First-principles data

| crystal | space group | system | theory | remark | result |
|---|---|---|---|---|---|
| AuCuSn2 | Imm2 | - | MACE-MPA-0 (machine-learned potential) | without LO-TO splitting | maximum zone-center phonon frequency (no LO-TO splitting) 190 cm^-1 |
| InAl2N3 | P3m1 | (11-20) surface, 4.9 Å film | GGA-PBE | - | E_surf 1.66 J m⁻² |
| K4Na4SiGe3As8 | C2, monoclinic | - | GGA-PBEsol | - | directionally averaged hole effective mass (harmonic mean) 1.454 m0 |
| TaNb2C3 | P-3m1, trigonal | Pb at the Nb position (Pb(Nb)), site fraction 1/8 | r²SCAN | doubtful: it includes the strain energy of another functional's geometry | energy of substitution 7.82 eV |
| GaAl3N3P(11-20) | P3m1, trigonal | 6.6 Å slab | GGA-PBE | - | ionization energy 4.96 eV |
| 1T-titanium ditelluride | - | free-standing 2D crystal, layer count 5 | r2SCAN+D3(BJ)-ATM+SOC | - | near-Fermi-level density of states (DOS, window half-width ≈ 0.2 eV) 0.422 states/eV per atom |
| Pd2Pt2Al3Ge | P1, triclinic | - | PW91 | doubtful: it includes the strain energy of another functional's geometry | mixing enthalpy with respect to R3 Pd4Al3Ge and R3 Pt4Al3Ge -14.48 meV per atom |
| Al2Cu | P-3m1 | Zn substituting for Al, 1 in 18 | r²SCAN | doubtful: it includes the strain energy of another functional's geometry | energy of substitution 0.20 eV |
| ordered Cs0.5K0.5Br(11-20) | R-3m, rhombohedral | 9.9 Å slab | GGA-PBE | - | electron affinity χ 1.67 eV |
| lead selenite (PbSeO3) | - | free-standing 2D crystal | GGA-PBEsol | - | ionization energy 5.97 eV |
| ZnSn3Te4 | Pm-3m, cubic | - | GGA-PBEsol | - | crystallographic density Dx 6.657 g/cm^3; mean NN distance 3.074 Å; a-axis lattice constant 6.149 Å; average distance d_avg from Sn to the 6 nearest atoms 3.074 Å; average distance d_avg from Zn to the 6 nearest atoms 3.074 Å |
| AgP2 | P21/c | - | GGA-PBE | - | shortest interatomic distance 2.214 Å |
| Mo4S2Se3Te3 | Pm, monoclinic | - | GGA-PBE | - | theoretical E_gap 0.00 eV |
| ordered Si0.5Sn0.5(0001) | P-6m2, hexagonal | slab thickness 21.1 Å, H-passivated | GGA-PBE | - | nucleus-to-nucleus film thickness excluding hydrogen atoms 18.21 Å; shortest distance between non-H atoms 2.383 Å |
| CoPtGeSi(100) | Pmn21, orthorhombic | 5.2 Å slab | GGA-PBEsol | - | electron work function 4.81 eV |
| In2Ga4PSb5 | Pm, monoclinic | Ge at the Sb position (Ge(Sb)) (site 2 of 5), site fraction 1/10 | PET-MAD-S 1.6 (machine-learned potential) | - | energy of substitution 0.44 eV |
| Ta2VOs | Fm-3m | - | PW91 | - | near-Fermi-level density of states (DOS, window half-width ≈ 0.4 eV) 0.666 states/eV per atom |
| CdAs | Pbca | - | r²SCAN | - | theoretical E_gap 0.41 eV |
| MgCdSe2 | I-42d | - | GGA-PBEsol | - | theoretical minimum direct energy gap 1.489 eV |
| rock-salt LaAs | Fm-3m | (001) surface, 12.2 Å film | r²SCAN | - | E_surf 0.63 J m⁻² |
| zinc oxide (ZnO) | F-43m, cubic | N at the O position (N(O)), 6.25% N-doped | GGA-PBEsol | doubtful | total spin magnetic moment of the cell 0.082 μ_B; maximum spin magnetic moment on a single atom 0.022 μ_B |
| CoCu2 | I4/mmm, tetragonal | - | PET-OMat-S (machine-learned potential) | - | ΔHf 0.12 eV per atom |
| Ga3AlP2As2(11-20) | R3m, rhombohedral | 9.8 Å slab | GGA-PBEsol | - | ionization energy 5.22 eV |
| Zr2InN3 | Immm, orthorhombic | - | MACE-MPA-0 (machine-learned potential) | - | ΔHf -0.95 eV per atom |